First-principles data

When the (11-20) surface of AgLa2Si3 (P-6m2, No. 187) (6.3 Å slab) is calculated with r2SCAN+SOC, the density of states within about 0.2 eV of the Fermi level is 0.643 states/eV per atom.

When the (010) surface of Ti5MgN6 (C2/m, No. 12) (13.4 Å slab) is calculated with HSE12s, the density of states within about 0.2 eV of the Fermi level is 0.285 states/eV per atom.

We ran rev-vdW-DF2 on the (100) surface of Ru2Cr (Pnma, No. 62) (10.3 Å slab) and found that its density of states within about 0.2 eV of the Fermi level is 1.098 states/eV per atom.

We ran DFT-PBEsol on the (100) surface of Ti3WC4 (I4/mmm, No. 139) (8.6 Å slab) and found that its density of states within about 0.2 eV of the Fermi level is 0.245 states/eV per atom.

We ran MS0 on an isolated sheet of LaTe2S (Cmcm, No. 63) (2 ML) and found that its density of states within about 0.2 eV of the Fermi level is 0.161 states/eV per atom.

When the (110) surface of Ti2CoPd (P4/mmm) (9.9 Å film) is calculated with DFT-r2SCAN (remark: doubtful), the density of states within about 0.2 eV of the Fermi level is 0.874 states/eV per atom, the spin polarisation near the Fermi level is -1.13 % and the largest spin moment on one atom is 1.425 μB.

We ran DFT-r2SCAN on PdCo4 (R-3m, No. 166) and found that its density of states within about 0.2 eV of the Fermi level is 0.789 states/eV per atom, its spin polarisation near the Fermi level is -63.97 % and its largest spin moment on one atom is 2.006 μB.

When WNb3C4 (R-3m, No. 166) is calculated with DFT-r2SCAN, the density of states within about 0.2 eV of the Fermi level is 0.356 states/eV per atom.

We ran rev-vdW-DF2 on TaMoSi2C4 (P3m1) and found that its density of states within about 0.2 eV of the Fermi level is 0.410 states/eV per atom.

When the (101) surface of AgAl6 (I4/mmm) (8.6 Å film) is calculated with TASK, the density of states within about 0.2 eV of the Fermi level is 0.366 states/eV per atom.

We ran vdW-DF-C09 on the (11-20) surface of Zr4Sb2AsP (P-3m1) (5.7 Å film) and found that its density of states within about 0.2 eV of the Fermi level is 0.404 states/eV per atom.

We ran DFT-PBEsol on the (11-20) surface of Y3C2 (P-3m1, No. 164) (5.4 Å slab) and found that its density of states within about 0.2 eV of the Fermi level is 0.804 states/eV per atom.